Simulation summary

| Compound | Symmetry | System | Theory | Remark | Result |
|---|---|---|---|---|---|
| amorphous AlOF | - | ligand transfer F* + Al(C2H5)3 → C2H5* + AlF(C2H5)2, which hands C2H5 to a top Al atom (originally bonded to 4 F and 2 O), 1.39 nm² cell | RPBE//r2SCAN+rVV10 | not checked against measurements; one site of one small amorphous model; the starting site has a lower form | energy of the most strongly bound state found (relative to the separated reactants) -0.67 eV; reaction energy (from the most strongly bound state found to the separated products) 0.77 eV |
| amorphous In-Zn-O with In:Zn = 2:1 | - | In atom (bonded to 5 O; 2.94 Å from the defect) at interstitial H (charge -1; as H on metal; nearest metals Zn at 1.6 Å, Zn at 1.8 Å, Zn at 2.9 Å, In at 2.9 Å and In at 3.1 Å) | HSE06 on r2SCAN geometries | such values missed their lab check, which had only other elements; a learned potential made the glass; usually not the lowest form at this charge | quadrupole coupling C_Q of ¹¹⁵In 143 MHz |
| interfacial diffusion of S along the Ti-terminated Rh(111)–TiN(111) coincidence boundary | - | coincidence-site match of 16:13 surface cells, θ = 13.9°, TiN strain -0.4%, -0.4% | RPBE | the same calculation in r2SCAN missed its lab check; an idealized interface | energy of the substitutional S above the most stable state of S there 0.00 eV; energy of the pair of substitutional S and a vacancy on Rh sites above the most stable state of S there 0.56 eV; energy of the S interstitial or interstitialcy above the most stable state of S there 0.79 eV |
| 4H-silicon carbide | - | F–Sc complex (F_C–Sc_Si), 4H polytype, charge +1, spin 1/2, on the hexagonal site of C and the quasi-cubic site of Si, about Cs symmetry, nucleus: Si with 4 C at 1.87 to 1.90 Å, 2.89 Å from the atom with the most spin | r2SCAN on HSE06 geometries | the isotropic part lacks core polarization | isotropic ²⁹Si hyperfine coupling a -41.4 MHz; axial ²⁹Si hyperfine coupling b (A∥ = a + 2b) -3.78 MHz |
| clean (110) facet of RuO2 | - | ordered monolayer of the carboxylic acid C5H10O2 (R-COOH → RCOO* + H*, R = butyl, H* on a surface anion), 5.1 molecules/nm², 2 per cell | optB88-vdW on rev-vdW-DF2 geometries | not checked against measurements; r2SCAN+rVV10's magnetism here may be an artefact; noisy by about 0.05 eV | work function of the uncoated surface 5.75 eV |
| beta-Ga2O3 | C2/m | vacancy of Ga next to interstitial H, on the Ga site with 4 O neighbours at a mean 1.84 Å, net spin 1 μB at charge -1 and 0 μB at charge -2, in a metastable form at charge -1 | DD-r2SCAN | the host also self-traps holes; such values missed their lab check | vertical emission energy if radiative (hole capture at charge -2) 0.98 eV; vertical photoionization energy (hole release from charge -1) 3.80 eV |
| gaseous Mo(CH2CHCH2)3(NH2NH) | - | - | ωB97X-D3(BJ) | - | dipole moment 2.26 D |
| gaseous Ni(NH2) | - | name: amidonickel | binary-encounter-Bethe (BEB) theory on G0W0 levels//ωB97X-D3(BJ) | not checked against measurements | total electron-impact ionization cross section at 8 eV 0.0196 Å²; total electron-impact ionization cross section at 10 eV 0.465 Å²; total electron-impact ionization cross section at 12 eV 1.09 Å²; total electron-impact ionization cross section at 15 eV 2.03 Å²; total electron-impact ionization cross section at 20 eV 3.48 Å²; total electron-impact ionization cross section at 30 eV 5.40 Å² |
| amorphous Ga-Zn-O with Ga:Zn = 1:1 | - | O atom (bonded to 2 Ga and 1 Zn; 3.78 Å from the defect) at an O vacancy holding two H (charge 0; as two H on metals; the missing O was bonded to 2 Ga and 1 Zn; nearest metals Ga at 1.7 Å, Ga at 2.9 Å, Ga at 3.1 Å, Zn at 3.6 Å and Ga at 3.7 Å) | HSE06 on r2SCAN geometries | such values missed their lab check; a learned potential made the glass; includes a lasting rearrangement of the glass | quadrupole coupling C_Q of ¹⁷O 5.44 MHz |
| ordered Hf0.5Zr0.5O2 | #7 | C–Sc complex (C_O–Sc_Hf), polar orthorhombic phase, Hf and Zr in alternate (001) planes, charge 0, spin 1/2, on the O site with 2 Hf and 1 Zr at a mean 2.11 Å, about C1 symmetry, nucleus: Sc with 6 O at 2.03 to 2.28 Å and 1 C at 2.26 Å, part of the defect, 2.26 Å from the atom with the most spin | DD-PBE0 on HSE06 geometries | transition-metal guests' couplings missed their lab check; this charge is never the stable one | isotropic ⁴⁵Sc hyperfine coupling a -8.29 MHz; axial ⁴⁵Sc hyperfine coupling b (A∥ = a + 2b) 2.99 MHz |
| bare tetragonal SrTiO3(001), TiO2-ended | - | ordered monolayer of C6H6O (R-OH → RO* + H*, R = phenyl, H* on a surface anion) | optB88-vdW on rev-vdW-DF2 geometries | this kind of calculation missed its lab check | packing density with the lowest energy per molecule (out of 2.2, 3.3 and 4.95) 2.20 molecules/nm² |
| α-cristobalite SiO2(101) at a hydroxyl coverage of 4.9 nm⁻² (one OH per silanol Si) | - | reaction O-SiHCl2* + H2 → O-SiH2Cl* + HCl (co-reactant's ligand exchange; following O-H* + SiHCl3 → O-SiHCl2* + HCl; the grafted Si is bonded to one O of the surface), in-plane supercell area of 1.63 nm² | r2SCAN+rVV10 | - | length of the new Si-H bond in the product 1.47 Å |
| loss of one O atom from adsorbed HCOOH to the Mo(110) surface, leaving CHOH* and O*, at a (CH3)3CN precoverage of 2.9 per nm² | - | in-plane cell area 1.75 nm² | harmonic transition-state theory on rev-vdW-DF2 | this method missed its lab check on clean surfaces' barriers | log10 of the forward rate constant in s⁻¹ (200 °C) 9.4; log10 of the forward rate constant in s⁻¹ (300 °C) 10.1; log10 of the forward rate constant in s⁻¹ (400 °C) 10.5; log10 of the backward rate constant in s⁻¹ (300 °C, per site at unit coverages) -3.5 |
| amorphous InGaZnO_x (In/Ga/Zn molar ratio 2/1/3) | - | Zn atom (bonded to 4 O; to 5 O without the defect; 2.16 Å from the defect) at an O vacancy (charge 0; the missing O was bonded to 1 In and 3 Zn; nearest metals In at 1.4 Å, Zn at 1.9 Å, Zn at 2.0 Å, Zn at 2.2 Å and Zn at 3.2 Å) | r2SCAN | such values missed their lab check; a learned potential made the glass | quadrupole coupling C_Q of ⁶⁷Zn -23.9 MHz; field-gradient asymmetry η 0.77 |
| amorphous Al2O3 on amorphous InGa3Zn2O8 | - | Al atom (bonded to 4 O at 1.76 to 1.88 Å and 1 N at 1.98 Å; bonded to the added N; 3.2 Å into the amorphous Al2O3 from the interface) at an O vacancy with added N (charge +5; 5.0 Å into the amorphous Al2O3 from the interface) in a stack | PBEsol ΔSCF on HSE06 geometries | atoms' shifts narrowly missed their lab check; one small model of the interface; includes a wider rearrangement of the stack; atoms move off their sites; the frozen core made Al's shifts 12% off in test molecules | core-level Al 2p binding-energy shift (relative to the mean line inside the amorphous Al2O3 without the defect) 1.20 eV; initial-state part of the Al 2p shift (relative to the mean line inside the amorphous Al2O3 without the defect) 1.30 eV; final-state (screening) part of the Al 2p shift (relative to the mean line inside the amorphous Al2O3 without the defect) -0.10 eV |
| electron-impact ionization of gaseous ScCl3(py) with loss of a neutral Cl atom, giving the ScCl2(py)⁺ cation and 2 outgoing electrons | - | py: pyridine | B2GP-PLYP-D3(BJ)//ωB97X-D3(BJ) | not checked against measurements | thermochemical threshold energy at 0 K 11.03 eV |
| MFM capacitor at V = 0 (film: Pca21 Hf0.5Zr0.5O2 (001), both electrodes: TiN (111) with N termination) | - | 10 cation layers, ordered alloy, rock-salt TiN strained to match the film, abrupt interfaces, single domain, polarization referenced to cubic fluorite | r2SCAN+rVV10 | not checked against measurements | lower principal strain of the electrode to fit the film (positive if tensile) 1.2 %; higher principal strain of the electrode to fit the film (positive if tensile) 1.4 % |
| indium impurity at the CSL Σ3 (112)[1-10] symmetric tilt boundary in face-centred cubic rhodium | - | Γ = 1/0.71 atoms/nm² | PBEsol | only its sign in r2SCAN was checked against measurements | Rice-Wang change in the work of separation per solute atom (negative if embrittling) (solute left where the cleavage finds it) -0.55 eV |
| Al(N(CH3)2)3 adsorbed on Al-terminated θ-CuAl2(001) precovered with 3.8 N(CH3)2 per nm² | - | 1.83 nm² cell | RPBE//rev-vdW-DF2 | the same calculation in rev-vdW-DF2 missed its lab check on clean surfaces; the surface itself rearranges; the layer rearranges into a higher form than its reference, and a lower one may exist | adsorption energy (negative if bound) 2.34 eV; change in adsorption energy from the clean surface (positive if weaker) 3.41 eV |
| SiFI(a) → SiF(a) + I(a) on Ti5Si3(0001)-Si/Ti | - | - | RPBE//rev-vdW-DF2 | the program warned about an electronic state; the barrier may be far too high, as the top wasn't joined to the reactant; no saddle, as the path falls straight to the products | energy of the proposed path's top above the adsorbed reactant 0.71 eV |
| an N dangling bond (backed by two Si) near the interface of Si3N4 on the polar faces of GaN | - | 2.7 Å into the amorphous Si3N4 from interface 1, the Ga face, (0001), of GaN against Si3N4, total charge 0, reaction: N-H + H′2 → N-H′ + HH′ | HISS | one path at one site in one model; only one step of a longer route, starting from an intermediate; not checked against measurements | energy of the initial state relative to the neutral passivated site alone and H2 in the gas 0.91 eV |
| interstitial Si in amorphous TaB2 | - | largest-void insertion with ionic relaxation, mean of the per-site values | r2SCAN | not checked against measurements; a learned potential made the glass | solution energy (against bulk Si) 1.14 eV |
| solid Fe(C5H4SiMe3)2 (C5H4SiMe3 has SMILES C[Si](C)(C)c1cc[cH-]c1) | - | molecular crystal, SG P21/c, 2 f.u./primitive cell | rev-vdW-DF2 | this method missed its lab check on differences between like compounds; probably too high, as the crystal has no thermal expansion or disorder | sublimation entropy at 298 K and 1 bar 247 J/(mol K) |
| amorphous In2O3 (a-In2O3) | - | O atom (bonded to 4 In at 2.10 to 2.30 Å), defect-free quenched configuration #6 | r2SCAN | such values missed their lab check; a learned potential made the glass | quadrupole coupling C_Q of ¹⁷O 2.48 MHz; field-gradient asymmetry η 0.65 |
| 2-atom Au cluster on β-Si3N4(10-10) with 4.5 NH2 and 4.5 NH per nm² | - | unreacted with the surface | PBEsol | the same calculation in r2SCAN+rVV10 missed its lab check; may include a change of the surface itself | energy of the heaped or upright form less the flat-lying form 0.81 eV |
| amorphous In-Ga-Zn oxide (In:Ga:Zn = 1:2:1) | - | Ga atom (bonded to 4 O; 3.33 Å from the defect) at an O vacancy holding one H (charge -1; as H on metal; the missing O was bonded to 1 In and 2 Ga; nearest metals Ga at 1.9 Å, In at 2.0 Å, Ga at 2.5 Å, Zn at 2.7 Å and In at 3.1 Å) | HSE06 on r2SCAN geometries | such values missed their lab check; a learned potential made the glass; metals trap two of the electrons, and in HSE06 such forms are almost never as stable as charge +1; includes a lasting rearrangement of the glass | quadrupole coupling C_Q of ⁷¹Ga 19.1 MHz |
| hydrogen-terminated silicon (110) with one Si-H bond per top-layer atom | - | etch step (*Si)(*SiH)Si(OH)2 + HF(g) → (*Si)SiF(OH)2 + *SiH2 (HF breaking the Si-Si chain bond; once the site has reacted with 1 H2O), simulation cell of 1.25 nm² | HSE06-D3(BJ)//r2SCAN+rVV10 with a CCSD(T) cluster correction | r2SCAN+rVV10 missed its lab check on barriers | activation barrier (from the adsorbed state) 1.93 eV; transition-state energy (relative to the separated reactants) 1.47 eV; reverse barrier 2.04 eV |
| α-gallium nitride | - | As–F complex (As_N–F_i), charge 0, spin 1/2, about Cs symmetry, nucleus: Ga with 3 N at 1.93 to 1.94 Å and 1 As at 2.30 Å, 2.3 Å from the atom with the most spin, mean of 2 alike | HSE06 | this charge is never the stable one | quadrupole coupling eQVzz/h of ⁶⁹Ga 12.9 MHz; field-gradient asymmetry η 0.25; net spin on the atom (in its Voronoi cell) 0.006 electrons; net s spin on the atom (in its PAW sphere) -0.001 electrons; net d spin on the atom (in its PAW sphere) 0.003 electrons |
| CoSi2 | Fm-3m | randomly placed Pd atoms on Co sites, 2.9 per 100 lattice sites, or 9% of the Co sites | LDA on PBEsol geometries | - | density of states at the Fermi level 0.30 states/(eV atom) |
| w-Al0.67Sc0.33N(0001) capacitor (Pt(111) electrodes, shorted, V = 0) | - | 8 cation planes thick, ordered alloy with zigzag chains of the rarer cation, fcc Pt strained to fit the film, abrupt single-domain model, with Ti in place of the metal of the electrode's first plane at its top interface, polarized away from the top interface, at the interface that the polarization points toward | r2SCAN+rVV10 | not checked against measurements; an electrode reconstructed | areal density of contacts from the film's Al to the electrode's Pt 7.2 per nm²; shortest length of contacts from the film's Al to the electrode's Pt 2.50 Å; mean length of contacts from the film's Al to the electrode's Pt 2.52 Å; areal density of contacts from the film's Sc to the electrode's Pt 14.5 per nm²; shortest length of contacts from the film's Sc to the electrode's Pt 2.70 Å; mean length of contacts from the film's Sc to the electrode's Pt 3.10 Å |
| MoP | P-6m2 | Ni migration by the vacancy mechanism, on Mo's site, paired with a vacancy of Mo | PBEsol on r2SCAN geometries | the same calculation in r2SCAN missed its lab check | activation energy of diffusion at a fixed vacancy concentration 3.73 eV |
| bare TiO2 anatase (101) surface | - | C atom (bonded to H and 2 C; one of 6 alike) of intact adsorbed MgCp2, surface coverage 0.86 nm⁻² | r2SCAN ΔSCF on r2SCAN+rVV10 geometries | not checked against measurements; partly dissociated, with a bond stretched by over 18% | core-level C 1s binding-energy shift (relative to C bonded to H, 2 C and Mg in gaseous MgCp2) -1.18 eV; initial-state part of the C 1s shift (relative to C bonded to H, 2 C and Mg in gaseous MgCp2) 0.23 eV; final-state (screening) part of the C 1s shift (relative to C bonded to H, 2 C and Mg in gaseous MgCp2) -1.41 eV |